Computed values

With r²SCAN with HSE06 band edges, we obtain for Na3ScF6 in P21/c (remark: only lower bounds) a Fermi-level limit for hole doping measured upward from the top of the valence band of 1.09 eV and an n-type doping limit below the CBM of 0.81 eV.
Calculations on C6H5Cu2N5 in P2_1/c, no. 14 with r²SCAN+rVV10 with HSE06 band edges (remark: only lower bounds) yield a Fermi-level limit for hole doping measured upward from the top of the valence band of 1.17 eV.
Calculations on ordered Hf0.5Ti0.5O2 in P2/c, no. 13 with r²SCAN with HSE06 band edges (remark: only lower bounds) yield a Fermi-level limit for hole doping measured upward from the top of the valence band of 1.36 eV and an n-type doping limit below the CBM of 0.11 eV.
Calculations on CuScSb2S5 in Cmc2_1, no. 36 with r²SCAN+rVV10 with HSE06 band edges yield a Fermi-level limit for hole doping measured upward from the top of the valence band of 0.15 eV.
With r²SCAN with HSE06 band edges, we obtain for B2O3-II (remark: only lower bounds) a Fermi-level limit for hole doping measured upward from the top of the valence band of 1.10 eV and an n-type doping limit below the CBM of 3.93 eV.
With r²SCAN with HSE06 band edges, we obtain for SrIn2O4 in Pnma, no. 62 a Fermi-level limit for hole doping measured upward from the top of the valence band of 0.86 eV and an n-type doping limit below the CBM of -0.51 eV.
Calculations on Sr3Ga2P4 in C2/c, no. 15 with r²SCAN with HSE06 band edges yield a Fermi-level limit for hole doping measured upward from the top of the valence band of -0.19 eV and an n-type doping limit below the CBM of 0.10 eV.
With r²SCAN+rVV10 with HSE06 band edges, we obtain for RbYS2 in R-3m, no. 166 a Fermi-level limit for hole doping measured upward from the top of the valence band of -0.07 eV and an n-type doping limit below the CBM of -0.93 eV.
With r²SCAN with HSE06 band edges, we obtain for CuMg2GaSe4 in I-42m, no. 121 a Fermi-level limit for hole doping measured upward from the top of the valence band of 0.62 eV and an n-type doping limit below the CBM of 0.60 eV.
With r²SCAN with HSE06 band edges, we obtain for La2Pd2O5 in P4_2/m, no. 84 (remark: only lower bounds) a Fermi-level limit for hole doping measured upward from the top of the valence band of 0.01 eV and an n-type doping limit below the CBM of 0.56 eV.
Calculations on Cd2SiAs4 in Pnma, no. 62 with r²SCAN with HSE06 band edges yield a Fermi-level limit for hole doping measured upward from the top of the valence band of -0.55 eV and an n-type doping limit below the CBM of 0.07 eV.
Calculations on La(CN2)F in Cmcm, no. 63 with r²SCAN with HSE06 band edges (remark: only lower bounds) yield a Fermi-level limit for hole doping measured upward from the top of the valence band of 2.11 eV and an n-type doping limit below the CBM of 0.31 eV.
With r²SCAN with HSE06 band edges, we obtain for Mg6ZrO8 in Fm-3m (remark: The perfect crystal gains by a distortion that a defect or a carrier set off in another calculation, so it is probably unstable at 0 K, and these numbers are for the undistorted form) a Fermi-level limit for hole doping measured upward from the top of the valence band of 2.83 eV and an n-type doping limit below the CBM of 1.39 eV.
With r²SCAN with HSE06 band edges, we obtain for inverse spinel MgGa2O4 in Imma, no. 74 a Fermi-level limit for hole doping measured upward from the top of the valence band of 2.13 eV and an n-type doping limit below the CBM of 0.15 eV.
Calculations on Si2Se in Cmcm with r²SCAN+rVV10 with HSE06 band edges yield a Fermi-level limit for hole doping measured upward from the top of the valence band of -0.97 eV and an n-type doping limit below the CBM of -1.05 eV.
Calculations on Ba2P2Se6 in P2_1/c, no. 14 with r²SCAN+rVV10 with HSE06 band edges yield a Fermi-level limit for hole doping measured upward from the top of the valence band of -0.16 eV and an n-type doping limit below the CBM of 0.53 eV.
With r²SCAN with HSE06 band edges, we obtain for Al4SnO7 in Pmn2_1, no. 31 a Fermi-level limit for hole doping measured upward from the top of the valence band of 1.12 eV.
With r²SCAN+rVV10 with HSE06 band edges, we obtain for BaLaAuTeSe2 in Cmcm, no. 63 a Fermi-level limit for hole doping measured upward from the top of the valence band of -0.17 eV and an n-type doping limit below the CBM of 0.73 eV.
With r²SCAN with HSE06 band edges, we obtain for rutile SnO2 in P4_2/mnm, no. 136 a Fermi-level limit for hole doping measured upward from the top of the valence band of 0.58 eV and an n-type doping limit below the CBM of -2.52 eV.
Calculations on GaAs with r²SCAN with HSE06 band edges yield a Fermi-level limit for hole doping measured upward from the top of the valence band of -0.92 eV and an n-type doping limit below the CBM of -0.34 eV.
With r²SCAN with HSE06 band edges, we obtain for AgHg2AlS4 in I-42m a Fermi-level limit for hole doping measured upward from the top of the valence band of 0.67 eV and an n-type doping limit below the CBM of 0.01 eV.
With r²SCAN with HSE06 band edges, we obtain for CuAlSeS in I2_12_12_1, no. 24 a Fermi-level limit for hole doping measured upward from the top of the valence band of -0.13 eV and an n-type doping limit below the CBM of 1.21 eV.
Calculations on ZnAs2 in P4_32_12, no. 96 with r²SCAN with HSE06 band edges (remark: only lower bounds) yield a Fermi-level limit for hole doping measured upward from the top of the valence band of -0.28 eV and an n-type doping limit below the CBM of -0.07 eV.
With r²SCAN with HSE06 band edges, we obtain for Ga3AlN4 in Pm a Fermi-level limit for hole doping measured upward from the top of the valence band of 0.29 eV and an n-type doping limit below the CBM of -0.85 eV.
With r²SCAN+rVV10 with HSE06 band edges, we obtain for B1 PbTe a Fermi-level limit for hole doping measured upward from the top of the valence band of -0.34 eV and an n-type doping limit below the CBM of 0.04 eV.
Calculations on MgHg2S3 in Cmc2_1, no. 36 with r²SCAN+rVV10 with HSE06 band edges (remark: only lower bounds) yield a Fermi-level limit for hole doping measured upward from the top of the valence band of 0.21 eV and an n-type doping limit below the CBM of -0.29 eV.
With r²SCAN+rVV10 with HSE06 band edges, we obtain for Rb2Mg5As4 in Cmcm, no. 63 a Fermi-level limit for hole doping measured upward from the top of the valence band of -0.39 eV and an n-type doping limit below the CBM of -0.27 eV.
With r²SCAN with HSE06 band edges, we obtain for FeSi-type RuGe a Fermi-level limit for hole doping measured upward from the top of the valence band of -1.23 eV and an n-type doping limit below the CBM of 0.01 eV.
Calculations on olivine-type Ca2SiS4 with r²SCAN with HSE06 band edges (remark: only lower bounds) yield a Fermi-level limit for hole doping measured upward from the top of the valence band of 0.18 eV and an n-type doping limit below the CBM of 0.98 eV.
With r²SCAN+rVV10 with HSE06 band edges, we obtain for MgHg2Se3 in Imm2, no. 44 a Fermi-level limit for hole doping measured upward from the top of the valence band of 0.07 eV and an n-type doping limit below the CBM of -0.50 eV.
With r²SCAN with HSE06 band edges, we obtain for 2H-BaNiO3 in P63/mmc (remark: only lower bounds) a Fermi-level limit for hole doping measured upward from the top of the valence band of 0.95 eV and an n-type doping limit below the CBM of 0.02 eV.
With r²SCAN+rVV10 with HSE06 band edges, we obtain for Ag2In2Te3S in C2, no. 5 a Fermi-level limit for hole doping measured upward from the top of the valence band of 0.01 eV and an n-type doping limit below the CBM of 0.13 eV.